DFT results

r2SCAN meta-GGA gives Al₄CuPt (P4/mmm, #123) a density of 6.15 g/cc, an E_hull (compound itself excluded from the hull) of 4 meV per atom, an atomization energy per atom of 4.58 eV per atom and a density of states at the Fermi level of 0.35 per eV per atom.
r2SCAN meta-GGA predicts that BeAs (I4₁/amd, #141) has a density of 4.28 g/cc, an E_hull (compound itself excluded from the hull) of 11 meV per atom and an atomization energy per atom of 3.52 eV per atom.
r2SCAN meta-GGA predicts that Zr₇Cs₁₄AsF₃₉ (P3, #143) has a density of 4.36 g/cc, an E_hull (compound itself excluded from the hull) of 22 meV per atom and an atomization energy per atom of 4.98 eV per atom.
r2SCAN meta-GGA gives Cu₂LaSi₂ (I4/mmm, #139) a density of 6.27 g/cc and a density of states at the Fermi level of 0.28 per eV per atom.
r2SCAN+rVV10 predicts that LiBaHfO2N (Cmcm) has a density of 7.62 g/cc, an E_hull (compound itself excluded from the hull) of 110 meV per atom and an atomization energy per atom of 6.01 eV per atom.
r2SCAN+rVV10 predicts that α-Zn2V2O7 (C2/c) has a density of 4.05 g/cc, an E_hull (compound itself excluded from the hull) of 1 meV per atom and an atomization energy per atom of 5.28 eV per atom.
r2SCAN+rVV10 predicts that Ga₂S₃ (Cmc2₁, #36) has a density of 3.69 g/cc, an E_hull (compound itself excluded from the hull) of 41 meV per atom and an atomization energy per atom of 3.83 eV per atom. In the lab, Ga2S3 (Cc) shows a density of 3.7 g/cm³ and a cohesive energy of 3.92 eV per atom (heats of formation).
GGA-PBEsol gives MoSi (Pm3̄m, #221) a density of 7.48 g/cc and a density of states at the Fermi level of 1.31 per eV per atom.
r2SCAN meta-GGA gives CdNiLaH₂ (P6₃/mmc, #194) a density of 7.03 g/cc, an E_hull (compound itself excluded from the hull) of 62 meV per atom, an atomization energy per atom of 3.28 eV per atom and a density of states at the Fermi level of 0.56 per eV per atom.
r2SCAN meta-GGA predicts that PtPd₂Ti (I4/mmm, #139) has a density of 12.72 g/cc, an atomization energy per atom of 5.38 eV per atom and a density of states at the Fermi level of 0.294 per eV per atom.
r2SCAN meta-GGA gives VNaO₃ (Cc, #9) a density of 3.69 g/cc and an atomization energy per atom of 5.30 eV per atom. As measured, VNaO3 (β, metamunirite, Pnma) has a density of 2.877 g/cm³ (synthetic, specific gravity).
r2SCAN meta-GGA predicts that monazite-type BiPO₄ has a density of 6.79 g/cc and an E_hull (compound itself excluded from the hull) of -88 meV per atom. When BiPO4 (P21/m) is measured, the density is 6.323 g/cm³.
r2SCAN+rVV10 gives YSBr (Pmmn, #59) a density of 3.82 g/cc, an E_hull (compound itself excluded from the hull) of -9 meV per atom and an atomization energy per atom of 5.27 eV per atom. As measured, it has a density of 3.79 g/cm³ (FeOCl type, X-ray density).
r2SCAN+rVV10 gives PdCs₂Cl₄ (P4/mmm, #123) a density of 3.39 g/cc, an E_hull (compound itself excluded from the hull) of 1 meV per atom and an atomization energy per atom of 3.30 eV per atom. Experimentally, it has a density of 3.39 g/cm³ (tetragonal).
r2SCAN+D4 predicts that NbOI₂ (C2, #5) has a density of 5.44 g/cc and an E_hull (compound itself excluded from the hull) of -38 meV per atom.
r2SCAN+rVV10 gives Pb₂CaBr₆ (P6̄2m, #189) a density of 6.17 g/cc, an E_hull (compound itself excluded from the hull) of 31 meV per atom and an atomization energy per atom of 3.36 eV per atom.